Calculated properties

Q: What does r²SCAN give for In3P2 (space group R-3m)?
A: The lowest ω$_{opt}$(Γ) (< 0 if imaginary) is 64.52 1/cm.

Q: What does SOGGA11 give for trigonal In$_3$Sn$_2$ (space group P$\bar{3}$m1)?
A: The V/N is 29.6 Å^3/atom.

Task: estimate the HSE result for InAl2NAs2 (space group I-4m2).
Answer: calculated lowest direct band-gap energy E$_{dir}$ 0.322 eV

Q: What does rVV10 give for monoclinic BrScTe (space group C2/m)?
A: The enthalpy of formation is -1.44 eV atom⁻¹.

Q: What does HSE12s give for hexagonal Pt$_5$W (space group P$\bar{6}$2m) (external pressure of 4.5 GPa)?
A: The V/N is 14.8 Å^3/atom.

Q: What does TASK give for tetragonal CdGeSe$_4$Zn (space group I$\bar{4}$) (+1.2% axial strain in the [100] direction)?
A: The calculated lowest direct band-gap energy E$_{dir}$ is 1.997 eV.

Q: What does GGA-PBEsol give for cubic H$_6$RuSr$_2$ (space group Fm$\bar{3}$m) (+2% isotropic strain within the (001) plane) (remark: without LO-TO splitting)?
A: The top zone-centre optical mode is 1767 1/cm.

Q: What does GGA-PBEsol give for orthorhombic CNNb$_3$O (space group Imm2)?
A: The V/N is 11.5 Å^3/atom.

Task: estimate the MACE-MPA-0 (machine-learned potential) result for orthorhombic Cd$_2$Ir$_9$Mg (space group Imm2).
Answer: V/N 15.2 Å^3/atom

Q: What does LDA give for γ-BrH$_4$N (space group P4/nmm)?
A: The ω$_{max}$(Γ) of the simulation cell is 3039 1/cm.

Q: What does MACE-MPA-0+D3(BJ) (machine-learned potential) give for tetragonal FeO$_2$ (space group P4$_2$nm) (-0.8% axial strain in the [100] direction)?
A: The ω$_{max}$(Γ) of the simulation cell is 476.2 1/cm, the strain energy E$_s$ is -0.014 meV atom⁻¹ and the uniaxial stress σ (positive in tension) is 0.037 GPa.

Task: estimate the r²SCAN result for tetragonal Al$_2$AuLaZn (space group I$\bar{4}$m2).
Answer: room-temperature resistivity 17.1 μΩ cm